- Ti2Mo2S7Te (No. 156), neutral Mo on the Ti site (MoTi) (6-fold site), 36 atoms/cell: DFT-LDA (remark: doubtful) total spin moment ms of the cell 1.015 Bohr magnetons
- alpha-Ga2O3 (R-3c), Hf substituting for Ga, 25% Hf: vdW-DF-C09 (remark: doubtful) total spin moment ms of the cell 0.316 Bohr magnetons, largest local spin magnetic moment μ_spin 0.133 Bohr magnetons
- ZrCo5 (No. 216), Ni replacing Co (NiCo) (16-fold site), substitution level 1/20: r2SCAN meta-GGA density of states within about 0.4 eV of the Fermi energy 1.038 states/eV per atom, spin polarization near the Fermi level -63.24 %, total spin moment ms of the cell 28.8 Bohr magnetons, largest local spin magnetic moment μ_spin 1.900 Bohr magnetons
- Ta3Nb4 (No. 139): r²SCAN+SOC density of states within about 0.2 eV of the Fermi energy 1.391 states/eV per atom
- MoNi2Si3 (R3m), Re substituting for Mo, 1 in 4: HSE12 density of states within about 0.4 eV of the Fermi energy 0.308 states/eV per atom
- Ti3FeCo2 (No. 123): PET-OMat-S (machine-learned potential) average volume per atom 13.1 Å3/atom
- Ba2LaTaO6 (No. 148), Lu replacing Ta (LuTa), substitution level 1/4: optB86b-vdW (remark: doubtful: the moment doesn't fit the electron count, so bands are partly filled on this k-mesh) total spin moment ms of the cell 1.006 Bohr magnetons, largest local spin magnetic moment μ_spin 0.145 Bohr magnetons
- Ca3Ni2Ga4 (No. 12): mBEEF (remark: doubtful: it includes the strain energy of another functional's geometry) ΔEf -0.47 eV atom⁻¹